DFT results

Within r2SCAN meta-GGA, LiCaAlN2 (space group P-1) is found to have a magnetic moment of 0.00 μB per atom.

Within r2SCAN meta-GGA, TiSi2O6 (space group Cc) is found to have a magnetic moment of 0.00 μB per atom.

YbB6 (space group Pm-3m) was studied in r2SCAN meta-GGA, where its magnetic moment equals 0.00 μB per atom.

Th3As2Se (space group Immm) was studied in DFT (PBEsol), where its magnetic moment equals 0.00 μB per atom.